Bi2Sb2Se3Te3, sheet
functional: revTPSS
remark: doubtful
IP: 5.74 eV

cubic La3Ga [Pm-3m, cubic]
functional: MACE-MPA-0 (machine-learned potential)
atomic volume: 30.0 A^3/atom

tetragonal Li4SrSe2Br2 [P4/mmm, tetragonal], Te substitutional on Se, 1/8 substitution
functional: HSE06@PBE
theoretical widest gap in the density of states around EF: 3.567 eV
theoretical energy gap between occupied and unoccupied states: 3.567 eV

cubic CoSb3 [Im-3, cubic], neutral Co vacancy, in the cobalt-rich limit, using a cell of 32 atoms
functional: PET-OMat-S (machine-learned potential)
formation energy: 2.12 eV